First-principles data

| compound | symmetry | system | functional | result |
|---|---|---|---|---|
| YCuAl | P-62m | - | r2SCAN+rVV10 | adhesion energy per unit area on MgO(001) at the r²SCAN+rVV10 level 0.84 J m⁻² |
| L10 AgPd | P4/mmm, no. 123 | - | r2SCAN+rVV10 | adhesion energy per unit area on MgO(001) at the r²SCAN+rVV10 level 1.55 J m⁻² |
| CSnZr2 MAX phase | P6_3/mmc, no. 194 | - | r2SCAN+rVV10 | adhesion energy per unit area on MgO(001) at the r²SCAN+rVV10 level 1.18 J m⁻²; wetting ratio with the (001) surface of MgO calculated using r2SCAN with rVV10 nonlocal correlation 0.27 |
| rhombohedral Sb | - | - | r2SCAN+rVV10 | adhesion energy per unit area on MgO(001) at the r²SCAN+rVV10 level 0.31 J m⁻²; interfacial energy with MgO(001) (r2SCAN+rVV10) 1.25 J m⁻² |
| Ti2C | P42/mnm | - | r2SCAN+rVV10 | adhesion energy per unit area on MgO(001) at the r²SCAN+rVV10 level 1.46 J m⁻²; wetting ratio with the (001) surface of MgO calculated using r2SCAN with rVV10 nonlocal correlation 0.29 |
| Nb3Te4 | P6_3/m, no. 176 | partner: MgO(001) | r2SCAN+rVV10 | adhesion energy per unit area on MgO(001) at the r²SCAN+rVV10 level 0.73 J m⁻²; wetting ratio with the (001) surface of MgO calculated using r2SCAN with rVV10 nonlocal correlation 0.56 |
| Ga6NbZr | P4/mmm, no. 123 | partner: MgO(001), face: (1 1 1) | r2SCAN+rVV10 | adhesion energy per unit area on MgO(001) at the r²SCAN+rVV10 level 0.85 J m⁻²; wetting ratio with the (001) surface of MgO calculated using r2SCAN with rVV10 nonlocal correlation 0.25 |
| ScZr2In | P4/mmm | partner: MgO(001) | r2SCAN+rVV10 | adhesion energy per unit area on MgO(001) at the r²SCAN+rVV10 level 2.19 J m⁻² |
| TaV | Pm-3m, no. 221 | partner: MgO(001), face: (0 0 1) | r2SCAN+rVV10 | adhesion energy per unit area on MgO(001) at the r²SCAN+rVV10 level 2.34 J m⁻² |
| NbSn2 | Fddd | partner: MgO(001), face: (0 1 3) | r2SCAN+rVV10 | adhesion energy per unit area on MgO(001) at the r²SCAN+rVV10 level 0.51 J m⁻² |